DFT results

## La$_2$Fe$_2$GeSi (space group No. 99), neutral iron-on-germanium antisite, relative to the pure elements, supercell of 24 atoms
HSE results
remark: doubtful: it includes the strain energy of another functional's geometry
defect formation energy: -5.85 eV

## CrIrAl$_2$ (space group No. 225)
r²SCAN results
Debye temperature from elastic constants: 361.5 K

## InSbTe$_3$ (space group No. 62), free-standing 2D crystal, number of layers: 4
BEEF-vdW results
VBM depth below vacuum: 5.13 eV

## Y$_{10}$Ga$_3$Bi$_3$ (space group No. 189), lutetium at the yttrium position (next to 3 Bi, 2 Ga and 10 Y), 1-in-20 replacement
HSE results
electronic density of states near the Fermi level (within about 0.4 eV): 0.476 states/eV per atom

## TiNi$_2$Si$_3$ (space group No. 139)
r²SCAN results
electronic density of states near the Fermi level (within about 0.4 eV): 0.433 states/eV per atom

## AuCu$_2$GaTe$_4$ (space group No. 38)
r²SCAN results
calculated band-gap energy: 0.00 eV

## rocksalt PbSe (space group No. 225), nickel at the lead position, 1-in-16 replacement
LDA results
remark: doubtful: it includes the strain energy of another functional's geometry
energy of substitution: 2.99 eV

## SrPdF$_6$ (space group No. 166)
HSE results
calculated band-gap energy: 4.40 eV

## CsNiC$_2$N$_2$Br (space group No. 139), neutral carbon-on-nitrogen antisite, supercell of 28 atoms
HSE results
remark: doubtful
calculated maximum gap around the Fermi energy: 1.420 eV

## TaPd6Cu5 (space group Cmmm), (010) surface, 5.9 Å film
r²SCAN results
electron work function: 4.58 eV

## Ti$_3$CuZn$_2$ (space group No. 123), (110) slab, 5.9-Å-thick slab
HSE03 results
electron work function: 3.82 eV

## SrCo$_2$Ga$_9$ (space group No. 191), palladium at the cobalt position, 1-in-4 replacement
r²SCAN results
electronic density of states near the Fermi level (within about 0.4 eV): 0.247 states/eV per atom